| crystal | space group | system | functional | remark | result |
|---|---|---|---|---|---|
| amorphous In-Ga-Zn oxide (In:Ga:Zn = 2:3:1) | - | O atom (bonded to 1 In, 1 Ga and 1 Zn; 3.07 Å from the defect) at interstitial H (charge -1; as H on metal; nearest metals Zn at 1.6 Å, Ga at 2.6 Å, Ga at 2.7 Å, Ga at 3.1 Å and Ga at 3.1 Å) | r2SCAN | such values missed their lab check; a learned potential made the glass; usually not the lowest form at this charge | quadrupole coupling C_Q of ¹⁷O -4.98 MHz; field-gradient asymmetry η 0.42 |
| Ru | P63/mmc | Sb on Ru's site at the top of the slip by 1/3[-12-10] on (10-10) | r2SCAN | - | Bader charge of Sb (on the site nearest the fault plane) 0.39 e; distance from Sb to its nearest atom (on the site nearest the fault plane) 2.574 Å; Bader charge of Sb (far from the fault) 0.42 e; distance from Sb to its nearest atom (far from the fault) 2.706 Å; relaxation volume (far from the fault) 6.0 Å³ |
| InGaZnO4 (amorphous, quench rate = 270 K/ps) | - | O atom (of a hydroxyl; neighbours Zn at 1.97 Å (which has 4 O), In at 2.29 Å (6 O), In at 2.50 Å (6 O); H at 0.987 Å; 0.99 Å from the defect) at interstitial H (charge -1; as a hydroxyl; nearest metals Zn at 2.2 Å, Zn at 2.3 Å, In at 2.5 Å, In at 2.6 Å and In at 2.7 Å) | r2SCAN | such values missed their lab check; a learned potential made the glass; metals trap two of the electrons, and in HSE06 such forms are almost never as stable as charge +1; includes a lasting rearrangement of the glass | quadrupole coupling C_Q of ¹⁷O -5.03 MHz; field-gradient asymmetry η 0.62 |
| F-terminated monoclinic HfO2(001) (7.6 bridging F/nm²) | - | Cl atom (bonded to Mo) of intact adsorbed MoO2Cl2, coverage 0.95 per nm² | HSE06 ΔSCF on r²SCAN+rVV10 geometries | not checked against measurements; one of several forms of this termination; the surface is metastable, as it has a lower form; partly dissociated, with a bond stretched by over 18% | core-level Cl 2p3/2 binding-energy shift (relative to Cl bonded to Mo in gaseous MoO2Cl2) -1.53 eV |
| fluorinated monoclinic ZrO2(-111), with 18.0 F per nm² | - | ligand transfer F* + Si(CH3)4 → CH3* + SiF(CH3)3, which hands CH3 to a top Zr atom (originally bonded to 5 F and 3 O), 1.33 nm² cell | r²SCAN+rVV10 | not checked against measurements; the starting site has a lower form; the surface is metastable, as it has a lower form | adsorption energy before reaction (negative if bound) -0.39 eV; reaction energy (from the separated reactants to the separated products, in the surface's lowest form found) 0.67 eV |
| dehydrated amorphous SiO2 with strained, exposed Si sites and 1.4 free OH/nm² | - | surface Si atom (bonded to 3 O, and to O of the adsorbate; 1.5 Å below the adsorbate-free surface's top heavy atom) beside reacted tBuCOOH (split into C5H9O2 (on Si) and H (on O)), coverage 0.69 per nm² | r²SCAN+rVV10 | one small patch, and a learned potential made the glass; the surface is metastable, as it has a lower form; other products may be lower | shortest bond length Si-O 1.61 Å; longest bond length Si-O 1.62 Å; bond length Si-O (to the adsorbate) 1.66 Å |
| strontium-doped HfO2, monoclinic P21/c polymorph, 3.12% cation-site substitution, 1.56% of O sites vacant as compensation | - | clamped to the polar phase's (001) plane at +3% biaxial strain, in its own lowest orientation, one quasi-random Hf31SrO63 cell | HSE06 on r²SCAN+rVV10 geometries | not checked against measurements | energy relative to the polar Pca21 film -109.5 meV per formula unit |
| C2H2 adsorbed on H-terminated Si(100)-(2×1) with one H per dimer atom | - | coverage 0.85 per nm², intact | r²SCAN+rVV10 | not checked against measurements; at best metastable, as a reacted form is lower in r2SCAN+rVV10 | adsorption energy (negative if bound) -0.13 eV |
| wurtzite-structure AlN containing 16.7 at.% magnesium and 16.7 at.% titanium relative to total cations | - | (0001) film at +1% biaxial strain, one quasi-random Al32Mg8Ti8N48 cell | r²SCAN+rVV10 | - | effective coordination number of Al 3.9; mean bond length of Al 1.901 Å; effective coordination number of Mg 3.9; mean bond length of Mg 2.059 Å; effective coordination number of Ti 3.9; mean bond length of Ti 1.926 Å |
| Ag_6 cluster adsorbed on Mo(110) | - | lowest form found, unreacted with the surface | PBEsol | the same calculation in r2SCAN+rVV10 missed its lab check | binding energy per atom against isolated adatoms (positive if bound) 0.20 eV; energy to detach one atom as an isolated adatom 0.30 eV; energy per atom relative to the bulk metal -0.16 eV; binding energy per atom against free atoms (positive if bound) 3.25 eV; energy to split into adsorbed clusters of 4 and 2 atoms 0.46 eV; energy to split into adsorbed clusters of 3 and 3 atoms 0.49 eV |
| beta-trisilicon tetranitride | - | point defect Mg_Si, in its lowest form at each charge | HSE06 | not checked against measurements | change in formation energy at a hydrostatic volume change of -1.5% (charge -2, Fermi level at the valence band top) 243 meV; change in formation energy at a hydrostatic volume change of +1.5% (charge -2, Fermi level at the valence band top) -245 meV; change in formation energy at -2% biaxial strain in the (001) plane (charge -2, Fermi level at the valence band top) 389 meV; change in formation energy at +2% biaxial strain in the (001) plane (charge -2, Fermi level at the valence band top) -458 meV; change in formation energy at -1% strain under uniaxial stress along [100] in the most favourable orientation (charge -2, Fermi level at the valence band top) 13 meV; change in formation energy at +1% strain under uniaxial stress along [100] in the most favourable orientation (charge -2, Fermi level at the valence band top) -104 meV |
| bixbyite indium sesquioxide | Ia-3 | O_i–O_i pair, charge 0, C1 symmetry, atom: one of the defect's two O, with 1 O and 2 In as neighbours | r2SCAN | - | single-atom (Einstein) wavenumber (stiffest axis, with all other atoms held) 689 cm-1; single-atom (Einstein) wavenumber (middle axis, with all other atoms held) 505 cm-1; single-atom (Einstein) wavenumber (softest axis, with all other atoms held) 221 cm-1 |